{"formula": "t-HfO2 (101) slab in vacuum (P42/nmc, 5 cation layers)", "case": "indexed on a 3.6 × 3.6 × 5.2 Å cell, with 2 H2O taken up on each face per 45 Å² cell", "xc": "r²SCAN on r²SCAN+rVV10 geometries", "remark": "not checked against measurements; it may have no barrier to the lower form; only metastable", "energy relative to the bulk monoclinic (P21/c) phase and free H2O at 0 K [meV per cation]": 217.7}
{"formula": "antipolar Pbca ZrO2 (100) slab in vacuum (6 cation layers)", "case": "indexed on a 10.1 × 5.3 × 5.1 Å cell, with 2 H2O taken up on each face per 27 Å² cell", "xc": "one-shot HSE06 on r²SCAN+rVV10 orbitals and geometries", "remark": "not checked against measurements", "energy relative to the bulk monoclinic (P21/c) phase and free H2O at 0 K [meV per cation]": 45.1, "energy of the crystal that it was cut from relative to the bulk monoclinic (P21/c) phase [meV per cation]": 54.5}